{"formula": "clean α-Al2O3(0001)", "case": "F atom (bonded to Al of the surface) of the adsorbed product of the step MoF6 → MoF5* + F*, surface concentration Γ = 0.73 nm⁻²", "xc": "r2SCAN+rVV10", "remark": "the product may have lower forms", "adsorbate–surface F–Al bond length [angstrom]": 1.67, "Δz above the uppermost heavy atom of the adsorbate-free surface [angstrom]": 2.3}